r2SCAN run on Sr4HfPbO8 (space group P2/m, #10) finished: min. Sr–1NN distance = 2.493 Å, distance from Sr to its farthest first-shell neighbor = 2.929 Å
r2SCAN run on SrPb5Te6 (space group C2/m, #12) finished: min. Sr–1NN distance = 3.315 Å, distance from Sr to its farthest first-shell neighbor = 3.321 Å